Relaxed structures from a DFT study of these cases, among others:
- the reaction O(surface) + 2 HF(g) → 2 F(surface) + H2O(g) on initially bare tetragonal SrTiO3(001), TiO2-ended, after replacing 0.8 O per nm² by 2 F each
- the reaction O(surface) + F2(g) → 2 F(surface) + 1/2 O2(g) on initially bare tetragonal SrTiO3(001), TiO2-ended, after replacing 0.8 O per nm² by 2 F each
- the removal of one surface atom as SrF2(g) on initially bare tetragonal SrTiO3(001), TiO2-ended, after replacing 0.8 O per nm² by 2 F each
- the reaction O(surface) + 2 HF(g) → 2 F(surface) + H2O(g) on initially bare tetragonal SrTiO3(001), TiO2-ended, after replacing 2.5 O per nm² by 2 F each
- the reaction O(surface) + F2(g) → 2 F(surface) + 1/2 O2(g) on initially bare tetragonal SrTiO3(001), TiO2-ended, after replacing 2.5 O per nm² by 2 F each
- the removal of one surface atom as SrF2(g) on initially bare tetragonal SrTiO3(001), TiO2-ended, after replacing 2.5 O per nm² by 2 F each
- the removal of one surface atom as TiF4(g) on initially bare tetragonal SrTiO3(001), TiO2-ended, after replacing 2.5 O per nm² by 2 F each
- the reaction O(surface) + 2 HF(g) → 2 F(surface) + H2O(g) on initially bare tetragonal SrTiO3(001), TiO2-ended, after replacing 5.0 O per nm² by 2 F each

They can include metastable forms and reference structures, such as a clean host or a free molecule. Learned potentials proposed many of the starting structures, and made any amorphous part.

The surface at one coverage (F2O63Sr16Ti24), relaxed in r2SCAN+rVV10 with the first 40 atoms held:
105
Lattice="11.0046 0 0 0 11.0046 0 0 0 27" pbc="T T F"
O 1.368 1.44 2.019
O 4.113 1.425 2.011
O 6.871 1.44 2.019
O 9.615 1.425 2.011
O 1.376 4.192 2.007
O 4.133 4.176 2
O 6.878 4.192 2.007
O 9.636 4.176 2
O 1.368 6.943 2.019
O 4.113 6.928 2.011
O 6.871 6.943 2.019
O 9.615 6.928 2.011
O 1.376 9.694 2.007
O 4.133 9.679 2
O 6.878 9.694 2.007
O 9.636 9.679 2
Ti 2.747 2.672 2.094
Ti 8.249 2.672 2.094
Ti 5.495 5.42 2.092
Ti 10.997 5.42 2.092
Ti 2.747 8.175 2.094
Ti 8.249 8.175 2.094
Ti 5.495 10.922 2.092
Ti 10.997 10.922 2.092
Sr -0.001 2.709 3.84
Sr 5.502 2.709 3.84
Sr 2.739 5.46 3.839
Sr 8.241 5.46 3.839
Sr -0.001 8.211 3.84
Sr 5.502 8.211 3.84
Sr 2.739 10.963 3.839
Sr 8.241 10.963 3.839
O 5.492 0.015 3.94
O 10.994 0.015 3.94
O 2.755 2.787 3.94
O 8.258 2.787 3.94
O 5.492 5.518 3.94
O 10.994 5.518 3.94
O 2.755 8.29 3.94
O 8.258 8.29 3.94
O 1.465 1.312 5.898
O 6.981 1.312 5.884
O 4.212 1.521 5.906
O 9.729 1.51 5.886
Ti 2.744 2.672 5.883
Ti 8.25 2.667 5.886
O 1.272 4.063 5.873
O 6.774 4.06 5.901
O 4.024 4.269 5.918
O 9.529 4.265 5.903
Ti 5.491 5.427 5.894
Ti 10.998 5.432 5.878
O 1.473 6.813 5.878
O 6.987 6.8 5.869
O 4.231 7.015 5.908
O 9.733 7.012 5.909
Ti 2.772 8.189 5.889
Ti 8.239 8.18 5.888
O 6.783 9.542 5.912
O 1.261 9.562 5.9
O 3.999 9.755 5.904
O 9.517 9.763 5.904
Ti 10.979 10.918 5.889
Ti 5.485 10.929 5.99
O 5.504 0.018 7.836
O 2.705 2.805 7.85
O 8.269 2.782 7.838
O 2.72 8.261 7.849
O 10.976 0.016 7.853
Sr 5.49 2.693 7.929
Sr 10.968 2.698 7.895
Sr 8.242 5.436 7.897
O 0.039 5.511 7.852
Sr 2.76 5.489 7.911
O 5.538 5.559 7.852
Sr 0.028 8.212 7.898
O 8.254 8.252 7.867
Sr 2.749 10.963 7.937
Sr 8.191 10.963 7.942
Sr 5.498 8.271 7.981
O 6.876 1.418 9.702
Ti 2.65 2.745 9.677
Ti 8.228 2.652 9.685
O 4.162 4.166 9.745
Ti 0 5.416 9.682
Ti 5.507 5.421 9.691
Ti 8.331 8.104 9.698
Ti 2.748 8.169 9.697
O 4.134 9.674 9.723
F 6.889 9.669 9.715
Ti 10.977 10.918 9.691
O 1.362 1.448 9.766
O 4.088 1.426 9.75
O 9.611 1.418 9.777
O 1.42 4.191 9.822
O 6.904 4.192 9.771
O 9.675 4.168 9.76
O 1.371 6.94 9.789
O 4.116 6.925 9.767
O 9.65 6.889 9.767
O 6.892 6.972 9.835
O 1.355 9.699 9.775
O 9.592 9.664 9.802
Ti 5.3 0.086 10.003
F 5.527 0.02 11.766

The surface at one coverage (F6O61Sr16Ti24), relaxed in r2SCAN+rVV10 with the first 40 atoms held:
107
Lattice="11.0046 0 0 0 11.0046 0 0 0 27" pbc="T T F"
O 1.368 1.44 2.019
O 4.113 1.425 2.011
O 6.871 1.44 2.019
O 9.615 1.425 2.011
O 1.376 4.192 2.007
O 4.133 4.176 2
O 6.878 4.192 2.007
O 9.636 4.176 2
O 1.368 6.943 2.019
O 4.113 6.928 2.011
O 6.871 6.943 2.019
O 9.615 6.928 2.011
O 1.376 9.694 2.007
O 4.133 9.679 2
O 6.878 9.694 2.007
O 9.636 9.679 2
Ti 2.747 2.672 2.094
Ti 8.249 2.672 2.094
Ti 5.495 5.42 2.092
Ti 10.997 5.42 2.092
Ti 2.747 8.175 2.094
Ti 8.249 8.175 2.094
Ti 5.495 10.922 2.092
Ti 10.997 10.922 2.092
Sr -0.001 2.709 3.84
Sr 5.502 2.709 3.84
Sr 2.739 5.46 3.839
Sr 8.241 5.46 3.839
Sr -0.001 8.211 3.84
Sr 5.502 8.211 3.84
Sr 2.739 10.963 3.839
Sr 8.241 10.963 3.839
O 5.492 0.015 3.94
O 10.994 0.015 3.94
O 2.755 2.787 3.94
O 8.258 2.787 3.94
O 5.492 5.518 3.94
O 10.994 5.518 3.94
O 2.755 8.29 3.94
O 8.258 8.29 3.94
O 1.475 1.302 5.862
O 6.95 1.31 5.877
O 4.214 1.491 5.916
O 9.73 1.486 5.912
Ti 2.73 2.682 5.881
O 1.289 4.041 5.922
O 6.772 4.079 5.896
O 4.024 4.238 5.924
O 9.526 4.246 5.905
Ti 5.461 5.44 5.866
O 1.456 6.808 5.879
O 6.96 6.827 5.914
O 4.228 6.979 5.878
O 9.703 7.007 5.915
Ti 8.255 8.188 5.878
O 1.28 9.575 5.912
O 6.793 9.573 5.876
O 4.053 9.748 5.905
O 9.54 9.751 5.921
Ti 10.987 10.945 5.879
Ti 5.518 10.952 5.857
Ti 8.266 2.71 5.971
Ti 10.997 5.438 5.973
Ti 2.744 8.187 5.963
Sr 5.529 2.742 7.844
O 8.222 2.756 7.836
O 0.009 5.522 7.85
O 2.766 8.244 7.827
Sr 5.464 8.229 7.842
Sr 2.773 10.925 7.826
O 5.538 0.001 7.852
Sr 8.297 0.04 7.896
O 0.028 0.071 7.859
O 2.729 2.712 7.874
Sr 10.955 2.757 7.939
Sr 2.673 5.51 7.912
O 5.479 5.506 7.854
Sr 8.218 5.456 7.874
Sr 0.032 8.181 7.901
O 8.222 8.322 7.856
F 1.364 6.867 9.65
Ti 5.614 0.011 9.66
O 6.86 1.409 9.716
F 9.622 1.394 9.696
Ti 2.811 2.576 9.689
O 9.6 4.124 9.677
F 1.375 4.165 9.681
Ti 5.364 5.493 9.669
O 4.109 6.882 9.716
O 6.87 6.938 9.75
O 9.603 6.912 9.733
Ti 8.156 8.236 9.668
O 1.412 9.633 9.662
O 4.178 9.643 9.736
Ti 0.09 10.855 9.679
O 4.123 1.353 9.769
O 4.092 4.143 9.779
O 6.843 4.181 9.77
O 6.908 9.689 9.816
O 9.678 9.693 9.769
O 1.347 1.445 9.862
Ti 10.738 5.508 9.948
Ti 8.069 2.879 9.987
Ti 2.93 8.363 9.968
F 8.268 2.731 11.738
F 0.07 5.484 11.683
F 2.707 8.265 11.719

The surface at one coverage (F12O58Sr16Ti24), relaxed in r2SCAN+rVV10 with the first 40 atoms held:
110
Lattice="11.0046 0 0 0 11.0046 0 0 0 27" pbc="T T F"
O 1.368 1.44 2.019
O 4.113 1.425 2.011
O 6.871 1.44 2.019
O 9.615 1.425 2.011
O 1.376 4.192 2.007
O 4.133 4.176 2
O 6.878 4.192 2.007
O 9.636 4.176 2
O 1.368 6.943 2.019
O 4.113 6.928 2.011
O 6.871 6.943 2.019
O 9.615 6.928 2.011
O 1.376 9.694 2.007
O 4.133 9.679 2
O 6.878 9.694 2.007
O 9.636 9.679 2
Ti 2.747 2.672 2.094
Ti 8.249 2.672 2.094
Ti 5.495 5.42 2.092
Ti 10.997 5.42 2.092
Ti 2.747 8.175 2.094
Ti 8.249 8.175 2.094
Ti 5.495 10.922 2.092
Ti 10.997 10.922 2.092
Sr -0.001 2.709 3.84
Sr 5.502 2.709 3.84
Sr 2.739 5.46 3.839
Sr 8.241 5.46 3.839
Sr -0.001 8.211 3.84
Sr 5.502 8.211 3.84
Sr 2.739 10.963 3.839
Sr 8.241 10.963 3.839
O 5.492 0.015 3.94
O 10.994 0.015 3.94
O 2.755 2.787 3.94
O 8.258 2.787 3.94
O 5.492 5.518 3.94
O 10.994 5.518 3.94
O 2.755 8.29 3.94
O 8.258 8.29 3.94
F 6.943 1.309 5.798
O 4.269 1.503 5.845
Ti 5.491 5.452 5.84
Ti 8.272 8.234 5.841
O 1.265 9.524 5.849
O 1.391 1.364 5.854
O 9.642 1.437 5.89
Ti 8.379 2.825 5.95
O 1.309 4.081 5.902
O 6.784 4.051 5.885
O 4.064 4.232 5.918
O 9.559 4.212 5.926
O 1.444 6.82 5.85
O 6.935 6.831 5.877
O 4.188 6.959 5.894
O 9.674 6.964 5.907
Ti 2.727 8.235 5.947
O 6.808 9.611 5.89
O 4.066 9.663 5.887
O 9.544 9.689 5.92
Ti 2.753 2.648 5.966
Ti 0.071 5.5 5.953
Ti 5.347 10.899 5.952
Ti 0.069 10.962 5.963
Sr 8.258 0.007 7.752
O 5.632 0.058 7.833
O 8.161 2.708 7.8
O 2.775 2.837 7.849
Sr 2.747 5.489 7.772
Sr 8.304 5.481 7.81
O 0.021 5.556 7.827
Sr 5.477 8.252 7.796
Sr 0.064 2.706 7.885
Sr 5.457 2.704 7.859
O 5.537 5.57 7.854
O 2.724 8.135 7.856
O 8.178 8.233 7.856
Sr 0.049 8.294 7.858
O 10.915 10.99 7.85
F 9.638 4.104 9.527
Ti 5.611 5.5 9.643
Ti 8.25 8.158 9.643
F 4.098 9.663 9.551
F 1.367 1.387 9.665
F 4.065 1.351 9.66
O 9.584 1.397 9.663
O 1.364 4.168 9.673
O 4.166 4.16 9.748
O 6.909 4.165 9.683
O 9.593 6.858 9.681
O 9.587 9.603 9.747
F 1.393 9.688 9.664
Ti 10.718 0.004 9.792
O 6.822 1.413 9.79
Ti 2.754 3.034 9.798
O 1.341 6.928 9.787
O 4.131 6.873 9.768
O 6.852 6.906 9.835
Ti 2.805 8.045 9.792
O 6.875 9.631 9.759
Ti 5.706 10.957 9.784
Ti 8.121 2.702 9.921
Ti 0.044 5.635 9.917
Sr 2.688 0.06 11.443
F 0.266 0.023 11.585
F 2.739 2.481 11.59
F 2.82 8.645 11.571
F 5.113 10.941 11.565
F 8.358 2.877 11.66
F 10.861 5.38 11.654

The surface at one coverage (F18O55Sr16Ti24), relaxed in r2SCAN+rVV10 with the first 40 atoms held:
113
Lattice="11.0046 0 0 0 11.0046 0 0 0 27" pbc="T T F"
O 1.368 1.44 2.019
O 4.113 1.425 2.011
O 6.871 1.44 2.019
O 9.615 1.425 2.011
O 1.376 4.192 2.007
O 4.133 4.176 2
O 6.878 4.192 2.007
O 9.636 4.176 2
O 1.368 6.943 2.019
O 4.113 6.928 2.011
O 6.871 6.943 2.019
O 9.615 6.928 2.011
O 1.376 9.694 2.007
O 4.133 9.679 2
O 6.878 9.694 2.007
O 9.636 9.679 2
Ti 2.747 2.672 2.094
Ti 8.249 2.672 2.094
Ti 5.495 5.42 2.092
Ti 10.997 5.42 2.092
Ti 2.747 8.175 2.094
Ti 8.249 8.175 2.094
Ti 5.495 10.922 2.092
Ti 10.997 10.922 2.092
Sr -0.001 2.709 3.84
Sr 5.502 2.709 3.84
Sr 2.739 5.46 3.839
Sr 8.241 5.46 3.839
Sr -0.001 8.211 3.84
Sr 5.502 8.211 3.84
Sr 2.739 10.963 3.839
Sr 8.241 10.963 3.839
O 5.492 0.015 3.94
O 10.994 0.015 3.94
O 2.755 2.787 3.94
O 8.258 2.787 3.94
O 5.492 5.518 3.94
O 10.994 5.518 3.94
O 2.755 8.29 3.94
O 8.258 8.29 3.94
F 6.969 9.721 5.75
O 9.56 1.322 5.782
O 6.77 1.452 5.801
F 4.245 3.992 5.822
F 9.693 4.071 5.837
O 9.513 6.751 5.85
O 9.744 9.505 5.808
O 4.215 9.569 5.839
Ti 5.382 0.019 5.917
Ti 10.851 0.023 5.945
O 4.052 1.309 5.858
O 1.321 1.405 5.858
Ti 8.144 2.603 5.927
Ti 2.547 2.681 5.946
O 6.971 4.205 5.856
O 1.513 4.258 5.854
O 3.987 6.7 5.867
O 1.263 6.971 5.882
O 6.818 6.986 5.858
Ti 8.362 8.191 5.936
Ti 2.795 8.324 5.943
O 1.488 9.691 5.872
Ti 0.136 5.566 5.951
Ti 5.587 5.682 5.951
Sr 5.483 2.748 7.736
Sr 2.702 0.012 7.778
O 5.438 0.107 7.795
O 2.869 2.778 7.811
O 8.119 2.828 7.829
O 5.486 5.326 7.824
Sr 8.31 5.382 7.814
O 10.971 5.579 7.826
O 8.398 8.229 7.797
Sr 0.02 8.323 7.818
O 2.644 8.275 7.848
O 0.075 10.862 7.841
Sr 2.823 5.564 7.882
Ti 5.37 0.006 9.636
F 9.757 1.528 9.556
F 1.272 4.06 9.589
O 6.97 6.75 9.6
F 4.196 6.931 9.577
Ti 8.183 8.033 9.63
Ti 0.166 0.046 9.682
O 1.416 1.313 9.74
O 4.213 1.464 9.712
Ti 8.059 2.598 9.669
O 4.037 4.215 9.746
O 1.47 6.815 9.712
O 9.717 6.97 9.714
O 4.046 9.715 9.673
O 6.987 1.208 9.787
Ti 2.926 2.743 9.768
O 6.797 3.998 9.803
F 9.561 4.151 9.757
Ti 5.576 5.357 9.785
Ti 0.066 5.748 9.774
Ti 2.729 8.4 9.783
F 6.777 9.503 9.771
O 1.283 9.557 9.812
F 9.48 9.78 9.827
Sr 0.017 2.807 11.428
F 8.088 8.338 11.528
F 10.622 0.339 11.602
F 8.588 2.389 11.606
F 2.434 2.856 11.589
F 0.048 5.209 11.583
F 5.484 5.889 11.593
F 3.141 8.162 11.615
F 5.602 10.816 11.551
Sr 8.111 10.833 11.827
Sr 5.574 8.333 11.986
F 6.903 9.618 13.426

The surface at one coverage (F18O55Sr16Ti24), relaxed in r2SCAN+rVV10 with the first 40 atoms held:
113
Lattice="11.0046 0 0 0 11.0046 0 0 0 27" pbc="T T F"
O 1.368 1.44 2.019
O 4.113 1.425 2.011
O 6.871 1.44 2.019
O 9.615 1.425 2.011
O 1.376 4.192 2.007
O 4.133 4.176 2
O 6.878 4.192 2.007
O 9.636 4.176 2
O 1.368 6.943 2.019
O 4.113 6.928 2.011
O 6.871 6.943 2.019
O 9.615 6.928 2.011
O 1.376 9.694 2.007
O 4.133 9.679 2
O 6.878 9.694 2.007
O 9.636 9.679 2
Ti 2.747 2.672 2.094
Ti 8.249 2.672 2.094
Ti 5.495 5.42 2.092
Ti 10.997 5.42 2.092
Ti 2.747 8.175 2.094
Ti 8.249 8.175 2.094
Ti 5.495 10.922 2.092
Ti 10.997 10.922 2.092
Sr -0.001 2.709 3.84
Sr 5.502 2.709 3.84
Sr 2.739 5.46 3.839
Sr 8.241 5.46 3.839
Sr -0.001 8.211 3.84
Sr 5.502 8.211 3.84
Sr 2.739 10.963 3.839
Sr 8.241 10.963 3.839
O 5.492 0.015 3.94
O 10.994 0.015 3.94
O 2.755 2.787 3.94
O 8.258 2.787 3.94
O 5.492 5.518 3.94
O 10.994 5.518 3.94
O 2.755 8.29 3.94
O 8.258 8.29 3.94
F 6.784 1.48 5.697
O 4.207 4.024 5.727
O 1.294 6.939 5.719
F 9.733 9.537 5.715
O 1.228 1.553 5.808
O 9.833 3.942 5.816
O 6.698 7.045 5.849
O 4.284 9.486 5.809
Ti 0.089 0.148 5.949
O 9.479 1.209 5.93
Ti 8.445 2.78 5.937
Ti 2.771 2.876 5.91
Ti 0.082 5.534 5.939
O 3.977 6.733 5.897
Ti 8.073 8.203 5.948
O 7.029 9.811 5.867
Ti 5.462 10.798 5.853
O 1.521 4.256 6.005
Ti 5.378 5.504 5.965
Ti 2.733 8.144 5.96
O 4.084 1.269 6.128
O 6.988 4.219 6.073
O 9.522 6.803 6.064
O 1.464 9.729 6.052
F 5.625 0.06 7.795
O 2.786 2.7 7.845
O 8.244 2.797 7.793
O 5.471 5.417 7.806
O 10.946 5.563 7.801
O 2.638 8.22 7.789
O 8.304 8.295 7.782
O 0.054 10.989 7.804
Ti 6.94 4.143 8.017
Ti 4.037 1.425 8.071
Sr 0.058 2.813 8.073
Ti 9.609 6.888 8.061
Ti 1.401 9.632 8.095
O 5.518 2.744 8.379
O 10.952 8.3 8.416
Sr 2.628 5.577 8.466
O 8.158 5.605 8.474
O 2.861 10.929 8.452
Sr 8.504 11.001 8.547
Sr 5.839 7.85 8.628
F 9.864 1.701 9.802
F 1.27 3.973 9.77
F 6.804 9.727 9.763
F 4.008 6.943 9.875
O 4.3 1.233 10.028
O 6.893 4.09 10.082
O 9.589 6.943 10.087
O 1.451 9.597 10.051
F 7.087 1.444 10.206
Ti 5.565 2.808 10.238
F 1.269 6.835 10.182
Ti 10.872 8.271 10.316
Ti 8.001 5.776 10.423
F 9.682 9.681 10.426
Ti 2.876 10.876 10.408
F 4.101 3.95 10.492
O 6.817 6.903 10.72
O 3.878 9.841 11.376
F 1.984 1.079 11.484
Sr 6.125 10.811 11.695
Sr 2.829 7.621 11.78
Sr 8.928 2.398 11.863
Sr 2.023 3.529 11.935
F 8.696 4.865 11.908
F 5.634 2.307 12.082
F 0.42 8.239 12.107
F 10.972 2.955 12.734
F 2.718 5.563 12.783
F 7.942 0.56 12.864

The surface at one coverage (F24O52Sr16Ti24), relaxed in r2SCAN+rVV10 with the first 40 atoms held:
116
Lattice="11.0046 0 0 0 11.0046 0 0 0 27" pbc="T T F"
O 1.368 1.44 2.019
O 4.113 1.425 2.011
O 6.871 1.44 2.019
O 9.615 1.425 2.011
O 1.376 4.192 2.007
O 4.133 4.176 2
O 6.878 4.192 2.007
O 9.636 4.176 2
O 1.368 6.943 2.019
O 4.113 6.928 2.011
O 6.871 6.943 2.019
O 9.615 6.928 2.011
O 1.376 9.694 2.007
O 4.133 9.679 2
O 6.878 9.694 2.007
O 9.636 9.679 2
Ti 2.747 2.672 2.094
Ti 8.249 2.672 2.094
Ti 5.495 5.42 2.092
Ti 10.997 5.42 2.092
Ti 2.747 8.175 2.094
Ti 8.249 8.175 2.094
Ti 5.495 10.922 2.092
Ti 10.997 10.922 2.092
Sr -0.001 2.709 3.84
Sr 5.502 2.709 3.84
Sr 2.739 5.46 3.839
Sr 8.241 5.46 3.839
Sr -0.001 8.211 3.84
Sr 5.502 8.211 3.84
Sr 2.739 10.963 3.839
Sr 8.241 10.963 3.839
O 5.492 0.015 3.94
O 10.994 0.015 3.94
O 2.755 2.787 3.94
O 8.258 2.787 3.94
O 5.492 5.518 3.94
O 10.994 5.518 3.94
O 2.755 8.29 3.94
O 8.258 8.29 3.94
F 6.827 1.425 5.699
O 4.155 4.086 5.737
O 1.337 6.92 5.704
F 9.704 9.569 5.735
O 1.269 1.466 5.781
O 9.736 4.047 5.774
O 1.444 4.198 5.844
O 6.792 6.979 5.784
O 4.22 9.515 5.781
Ti 0.044 0.197 5.864
O 9.515 1.243 5.878
Ti 0.131 5.45 5.897
O 4.058 6.809 5.859
Ti 2.772 8.085 5.898
Ti 8.075 8.179 5.862
O 7.013 9.731 5.907
Ti 5.44 10.805 5.949
Ti 8.433 2.822 5.96
Ti 2.766 2.852 5.993
Ti 5.395 5.455 5.973
O 4.079 1.328 6.095
O 6.92 4.159 6.061
O 9.577 6.87 6.101
O 1.389 9.708 6.139
O 5.476 0.042 7.798
F 10.941 0.059 7.841
O 2.765 2.771 7.827
O 8.192 2.756 7.792
O 0.044 5.506 7.822
O 5.483 5.452 7.804
O 2.747 8.25 7.83
F 8.253 8.303 7.826
Ti 9.776 6.758 8.048
Ti 1.52 9.539 8.038
Ti 4.139 1.354 8.054
Ti 6.856 4.094 8.06
O 8.239 5.528 8.345
O 10.988 8.308 8.322
O 2.707 0.046 8.423
O 5.467 2.758 8.448
Sr 8.135 0.13 8.574
Sr 5.398 8.278 8.645
Sr 0.09 2.796 8.845
Sr 2.855 5.377 8.844
O 9.647 6.892 9.943
F 6.871 9.621 9.877
F 9.592 1.425 9.97
O 6.884 4.179 10.043
O 1.29 9.684 10.025
O 4.136 1.35 10.125
F 4.097 6.909 10.068
F 6.887 1.442 10.237
F 1.261 4.308 10.206
Ti 8.136 5.553 10.236
Ti 10.931 8.415 10.233
F 4.004 9.622 10.215
F 9.52 9.645 10.209
F 6.9 6.962 10.257
Ti 2.725 0.072 10.376
Ti 5.442 2.716 10.388
F 9.512 4.197 10.405
F 1.312 7.081 10.444
F 1.443 1.385 10.466
F 4.174 4.04 10.514
Sr 7.762 8.772 11.928
Sr 8.567 2.09 12.025
F 6.008 2.763 12.144
Sr 0.145 5.394 12.09
F 8.471 5.94 12.062
Sr 3.408 7.995 12.074
F 10.526 8.122 12.059
F 2.703 10.534 12.139
F 5.614 8.306 12.667
F 8.259 10.907 12.67
F 10.172 3.472 12.978
F 2.018 6.405 13.035
